Simulation summary

Task: estimate the r²SCAN+rVV10 result for polar orthorhombic (Pca21) ZrO2 with Gd on 6.25% of the cation sites and compensating vacancies on 1.56% of the O sites ((001) film at -3% biaxial strain, one quasi-random Zr30Gd2O63 cell, lowest unconstrained path found for polarization reversal in 32 formula units) (remark: not checked against measurements; the path passes a structure below both polar states).
Answer: energy barrier for polarization reversal 21.8 meV per formula unit

Task: estimate the a mean-field microkinetic model on rev-vdW-DF2 (worse than guessing on published processes) result for thermal ALD of NiSi on Ni/Si-terminated NiSi(111) using Ni(CO)4, SiH4 and H2 in sequence (doses: 10 Pa for 2 s then 100 Pa for 10 s then 100 Pa for 10 s, with 5 s purges) (remark: this model missed its lab check; growth from the precursor alone may be false; the model has no sink for the precursor's carbon, so any that stays limits growth; unlimited, CVD-like growth from an endless supply of gas, off the film's composition, with solid C favoured; the amount may depend on the film's assumed reach).
Answer: net Ni gain per ALD cycle at a substrate temperature of 300 °C 58 atoms/nm², net Si gain per ALD cycle at a substrate temperature of 300 °C 120 atoms/nm², net Ni gain per ALD cycle at a substrate temperature of 400 °C 93 atoms/nm² and net Si gain per ALD cycle at a substrate temperature of 400 °C 190 atoms/nm²

Q: What does r²SCAN give for an additional Sb atom in organosilicate glass (SiCOH) with a 25% fraction of CH2 bridging groups (charge q = 0, average of all cells) (remark: the glass is a bond-switching model)?
A: The Bader charge of Sb at the transition state of migration is 0.28 e, the M_tot at the migration TS is 1 μ_B, the shortest interatomic distance to Sb at the migration transition state is 1.79 angstrom and the strain energy of the amorphous host at the migration saddle point is 1.63 eV.

Q: What does ωB97X-D3(BJ) give for gaseous GaMe3(OMe2) (name: (dimethyl ether)trimethylgallium)?
A: The Hirshfeld charge q(Ga) is 0.41 e, the Hirshfeld charge on each CH3 ligand is -0.21 e and the Hirshfeld charge on the dimethyl ether ligand is 0.23 e.